Computed values

1. Cu4LaPt in P-6m2, Ag at the Pt position, substituted fraction x = 1/6: DFT-r2SCAN density of states within about 0.4 eV of the Fermi energy 0.472 states/eV per atom
2. Al7Ta in Fm-3m, neutral Al vacancy (next to 12 Al), supercell size: 64 atoms: optB88-vdW density of states within about 0.4 eV of the Fermi energy 0.607 states/eV per atom
3. NbRuGe in P-6m2, neutral Ru vacancy, 36-atom cell: vdW-DF3-opt2 density of states within about 0.4 eV of the Fermi energy 0.612 states/eV per atom
4. Ag3Al3Cu2 in P3m1, neutral Al-on-Cu antisite (next to 3 Al and 9 Cu), supercell size: 32 atoms: r2SCAN+D3(BJ) density of states within about 0.4 eV of the Fermi energy 0.299 states/eV per atom
5. Ca2Cu4PSi3 in P4mm, C at the P position, substituted fraction x = 1/4: AM05 density of states within about 0.4 eV of the Fermi energy 0.273 states/eV per atom
6. B3InN3P in Amm2: r2SCAN+D3(BJ) (remark: doubtful) density of states within about 0.4 eV of the Fermi energy 0.189 states/eV per atom
7. Ga2HfN2V3 in P3m1, neutral Ga vacancy (next to 6 Ga, 3 Hf and 3 V), supercell size: 32 atoms: r2SCAN-L density of states within about 0.4 eV of the Fermi energy 0.748 states/eV per atom
8. Ag3InZn3 in P6_3/m, neutral Zn-on-Ag antisite, supercell size: 28 atoms: DFT-HSE06 (remark: doubtful) density of states within about 0.4 eV of the Fermi energy 0.204 states/eV per atom
9. GdFe5 in P6/mmm, neutral Fe vacancy (6-fold site), 36-atom cell: HSEsol density of states within about 0.4 eV of the Fermi energy 0.480 states/eV per atom, electron spin polarization in an energy window around E_F -52.18 %, net spin magnetic moment per cell 30.65 μB, maximum spin magnetic moment on a single atom 7.552 μB
10. Br2Cl9Ru4Se in Cm, close dopant pair: r2SCAN+D3(BJ) density of states within about 0.4 eV of the Fermi energy 0.582 states/eV per atom
11. AlGaMg6 in P4/mmm, Ge at the Al position, substituted fraction x = 1/4: DFT-PBEsol density of states within about 0.4 eV of the Fermi energy 0.400 states/eV per atom
12. Mo3O6W in R3: DFT-r2SCAN density of states within about 0.4 eV of the Fermi energy 0.147 states/eV per atom, enthalpy of mixing ΔH_mix from the R-3c end members Mo2O3 and W2O3 -7.017 meV atom⁻¹
13. PdPtSi2 in Pmc2_1, Ge at the Si position (next to 2 Pd, 4 Pt and 2 Si), doped with 25% germanium: SCAN density of states within about 0.4 eV of the Fermi energy 0.242 states/eV per atom
14. InPd3 in Pmmn, Hg at the In position, substituted fraction x = 1/8: r2SCAN-L density of states within about 0.4 eV of the Fermi energy 0.523 states/eV per atom
15. Ag4InSr2Zn3 in C222, Hg at the Zn position (8-fold site), substituted fraction x = 1/9: r2SCAN+SOC density of states within about 0.4 eV of the Fermi energy 0.451 states/eV per atom
16. Al2Sc in Cmmm, neutral Al self-interstitial, supercell size: 72 atoms: DFT (LDA) density of states within about 0.4 eV of the Fermi energy 0.420 states/eV per atom
17. Ca3Ni2Sn4 in C2/m, Sb substituting for Sn (9-fold site), 1 in 16: DFT-r2SCAN density of states within about 0.4 eV of the Fermi energy 0.492 states/eV per atom
18. La3SnO2 in I4/mmm, H substituting for O, 1 in 10: DFT-r2SCAN density of states within about 0.4 eV of the Fermi energy 0.459 states/eV per atom
19. B6MoZr2 in P6/mmm, Hf at the Zr position, substituted fraction x = 1/12: DFT-r2SCAN density of states within about 0.4 eV of the Fermi energy 0.356 states/eV per atom
20. C3Ge2Si3 in Pm, B at the Ge position (site 2 of 2), substituted fraction x = 1/8: HISS density of states within about 0.4 eV of the Fermi energy 0.058 states/eV per atom
21. NbIr in P4/mmm, As substituting for Ir, 1 in 16: HISS density of states within about 0.4 eV of the Fermi energy 0.534 states/eV per atom
22. FeGa in R-3m, Cu at the Fe position (site 1 of 3), substituted fraction x = 1/13: r2SCAN+rVV10 density of states within about 0.4 eV of the Fermi energy 0.433 states/eV per atom, electron spin polarization in an energy window around E_F -57.62 %, net spin magnetic moment per cell 27.78 μB, maximum spin magnetic moment on a single atom 2.643 μB
23. Ru5Co in P-3m1: TASK density of states within about 0.4 eV of the Fermi energy 0.846 states/eV per atom, electron spin polarization in an energy window around E_F -8.70 %, maximum spin magnetic moment on a single atom 1.835 μB
24. AlLa2Pd3Si4 in P-4m2, neutral Si vacancy (site 1 of 3), supercell size: 40 atoms: DFT-r2SCAN density of states within about 0.4 eV of the Fermi energy 0.358 states/eV per atom
25. Mo5NbTi in Fmm2, Cr at the Mo position (site 4 of 5), doped with 20% chromium: DFT-r2SCAN density of states within about 0.4 eV of the Fermi energy 0.818 states/eV per atom
26. In2Zn in Fm-3m, neutral O in an interstitial position, supercell size: 24 atoms: HISS (remark: doubtful) density of states within about 0.4 eV of the Fermi energy 0.274 states/eV per atom
27. Au3NiPd2Sn6 in C2/m: DFT (LDA) density of states within about 0.4 eV of the Fermi energy 0.407 states/eV per atom
28. Ti2TaRuAl4 in Pmm2, neutral Ti-on-Ta antisite, 32-atom cell: HSE03 density of states within about 0.4 eV of the Fermi energy 0.532 states/eV per atom
29. BaCa3Pd8 in P3m1, neutral N in an interstitial position, supercell size: 36 atoms: r2SCAN+SOC density of states within about 0.4 eV of the Fermi energy 0.392 states/eV per atom
30. Pb2AsI in R3m, neutral Pb vacancy (6-fold site), 28-atom cell: DFT-r2SCAN density of states within about 0.4 eV of the Fermi energy 0.284 states/eV per atom
31. VCo3 in Pm-3m, Nb substituting for Co, 8.33% Nb: HSE12 density of states within about 0.4 eV of the Fermi energy 0.345 states/eV per atom
32. MgScSe2 in R3m: r2SCAN+SOC density of states within about 0.4 eV of the Fermi energy 0.511 states/eV per atom